DFT (PBEsol) run on Ni5In (C2/m) finished: bulk modulus B = 192 GPa
LDA (VWN) run on K3Sc3Se2STe3 (Cm) finished: calculated minimum direct energy gap = 1.293 eV
DFT (PBEsol) run on Ba2ZrTiS6 (Fm-3m) finished: average volume per atom = 23.0 Å³ per atom
DFT (PBEsol) run on D1a MoNi4, under biaxial strain of +3% in the (001) plane finished: mean density of states in a window of roughly ±0.2 eV centred on E_F = 0.982 states/eV per atom, E(ε) − E(0) = 15.09 meV atom⁻¹, direction-averaged in-plane stress σ_ip (positive for tension) = 6.917 GPa
DFT (PBEsol) run on Sc2RuZn2 (I4/mmm) finished: average volume per atom = 16.5 Å³ per atom
r²SCAN+D3(BJ)-ATM run on Sn2OFBr (Cmme), shear strain of +1.8% between the [010] and [001] directions finished: E(ε) − E(0) = -0.727 meV atom⁻¹, shear stress τ = -0.082 GPa
r2SCAN meta-GGA run on SrPbSn2O6 (R3), uniaxially strained by +0.8% along [0001] finished: wavenumber of the lowest-lying optical phonon at the Brillouin zone centre (negative if imaginary) = 92.38 cm^-1, orientationally averaged electronic relative permittivity ε_r,∞ = 4.248, static refractive index n(0) averaged over directions = 2.061, n_e − n_o = -0.030
r²SCAN-L run on AuPt2 (P-3m1) finished: mean density of states in a window of roughly ±0.2 eV centred on E_F = 1.221 states/eV per atom, average Fermi velocity = 3.956 10⁵ m/s
DFT (PBEsol) run on HfSn2PtS8 (C2/m) finished: a-axis length = 12.44 Å, cell parameter along the b axis = 7.349 Å, unit cell dimension c = 6.998 Å, calculated density = 5.417 g/cm3, average nearest-neighbor distance ⟨d_NN⟩ = 2.453 Å, angle β between the conventional lattice vectors a and c = 123.7 deg
DFT (PBEsol) run on Ru3Ni2Al5 (P2/m) finished: mean density of states in a window of roughly ±0.2 eV centred on E_F = 0.242 states/eV per atom, Hill shear modulus = 118.8 GPa, Young's modulus (Voigt–Reuss–Hill average) = 297.2 GPa, Poisson's ratio (Hill) = 0.251, longitudinal wave velocity of the polycrystalline aggregate = 6.997 km/s, transverse wave speed c_T in a polycrystalline solid = 4.036 km/s
HISS run on ordered In0.8Al0.2As (R3m) finished: electron effective mass = 0.06 m_e
r2SCAN meta-GGA run on In3AlP3Sb (R3m), shear strain of +3.38% between the [0001] and [11-20] directions finished: wavenumber of the lowest-lying optical phonon at the Brillouin zone centre (negative if imaginary) = 34.27 cm^-1